r²SCAN+rVV10 run on anatase TiO2(001) following replacement of oxygen by fluorine on the bare surface, 3.1 O/nm² removed and 2 F added per O, surface area of 1.28 nm² per cell (remark: the starting surface has a lower form) finished: Bader charge state (average net charge) of newly added F attached to 1 Ti = -0.59 e, mean F-Ti bond length for added fluorine bonded to 1 Ti = 1.751 Å
r²SCAN+rVV10 run on HF/Si(111)-(2×2) (adatoms plus rest atoms) at 3.9 HF nm⁻², from the clean surface, surface area of 1.53 nm² per cell (remark: a rebuilt layer, which a real surface needn't reach) finished: Bader charge state (average net charge) of newly added F attached to 1 Si = -0.87 e, mean F-Si bond length for added fluorine bonded to 1 Si = 1.598 Å
r²SCAN+rVV10 run on initially bare ZrN(100), after adsorbing 7.2 I per nm², 0.84 nm² cell finished: Bader charge state (average net charge) of newly added I attached to 2 Zr = -0.53 e, mean I-Zr bond length for added iodine bonded to 2 Zr = 3.028 Å
r²SCAN+rVV10 run on I-covered Ru(10-10) at a coverage of 4.4 I atoms/nm², starting from the clean surface, surface area of 0.92 nm² per cell (remark: r2SCAN+rVV10's magnetism here may be an artefact) finished: Bader charge state (average net charge) of newly added I attached to 2 Ru = -0.22 e, mean I-Ru bond length for added iodine bonded to 2 Ru = 2.665 Å
r²SCAN+rVV10 run on HF/α-Al2O3(1-102) adsorption system (1.6 molecules nm⁻², initially clean surface), surface area of 1.22 nm² per cell finished: Bader charge state (average net charge) of newly added H attached to 1 O = 0.65 e, mean H-O bond length for added hydrogen bonded to 1 O = 0.986 Å